Calculated properties

compound	symmetry	observed	theory	superconducting temperature by anisotropic Eliashberg theory in r2SCAN [K]
LiOsGe4	I4/mcm, No. 140	-	anisotropic Eliashberg theory in r²SCAN	4.8
Ti4GeSi7	I212121	-	anisotropic Eliashberg theory in r²SCAN	0.0
Cu5S4	I-42m	-	anisotropic Eliashberg theory in r²SCAN	0.0
Ba2Ni5Si4	C2/m	-	anisotropic Eliashberg theory in r²SCAN	1.6
YRuB2	Pnma, No. 62	superconducting temperature 7.7 K (LuRuB2 type)	anisotropic Eliashberg theory in r²SCAN	23.3
thorium hexaboride	Pm-3m, No. 221	superconducting temperature 0.74 K (CaB6 type)	anisotropic Eliashberg theory in r²SCAN	0.1
NaPtGe3	I4mm	-	anisotropic Eliashberg theory in r²SCAN	5.0
MgTi3N4	Pm-3m, No. 221	-	anisotropic Eliashberg theory in r²SCAN	4.7
ZrNb2C3	Immm, No. 71	-	anisotropic Eliashberg theory in r²SCAN	9.6
HfTi2N3	Immm	-	anisotropic Eliashberg theory in r²SCAN	11.4
PrPtSn	P-62m, No. 189	-	anisotropic Eliashberg theory in r²SCAN	0.0
TbPt2Sn	P6_3/mmc, No. 194	-	anisotropic Eliashberg theory in r²SCAN	0.0
La2Pt4Ga3	Cmce	-	anisotropic Eliashberg theory in r²SCAN	5.5
ZrTaSi	Pnma, No. 62	-	anisotropic Eliashberg theory in r²SCAN	0.0
BaCd	Pm-3m	-	anisotropic Eliashberg theory in r²SCAN	0.3
Y4ThAs5	I4/m, No. 87	-	anisotropic Eliashberg theory in r²SCAN	0.0
Sc2AsS	R-3m, No. 166	-	anisotropic Eliashberg theory in r²SCAN	0.0
NbPS	Immm	superconducting temperature 12 K	anisotropic Eliashberg theory in r²SCAN	5.6
ScTi2N2	Immm	-	anisotropic Eliashberg theory in r²SCAN	5.1
Zr6AgIn	Pm-3	-	anisotropic Eliashberg theory in r²SCAN	1.8
Nd3Rh3Si	C2/m	-	anisotropic Eliashberg theory in r²SCAN	0.3
Sm4RhIn	F-43m, No. 216	-	anisotropic Eliashberg theory in r²SCAN	0.4
NaAu4In2	I4/mcm, No. 140	-	anisotropic Eliashberg theory in r²SCAN	1.0
Sc2Ni12P7	P-6, No. 174	-	anisotropic Eliashberg theory in r²SCAN	0.2
Hf6CN5	C2/m	-	anisotropic Eliashberg theory in r²SCAN	4.1
Y3As2Se	Immm, No. 71	-	anisotropic Eliashberg theory in r²SCAN	0.0
Zr2BeAs	P2_1/m, No. 11	-	anisotropic Eliashberg theory in r²SCAN	0.0
SrAgIn4	Cmcm	-	anisotropic Eliashberg theory in r²SCAN	0.7
W3NiB3	Cmcm	-	anisotropic Eliashberg theory in r²SCAN	0.0
Zr8C3N4	C2/m, No. 12	-	anisotropic Eliashberg theory in r²SCAN	0.0
Au2HgIn2Sn	P-4m2, No. 115	-	anisotropic Eliashberg theory in r²SCAN	0.4
Sc4Ni2C5	Pmm2, No. 25	-	anisotropic Eliashberg theory in r²SCAN	0.0